Task: estimate the AFQMC result for bromosilane (Pmn2₁).
Answer: cohesive energy 2.894 eV per atom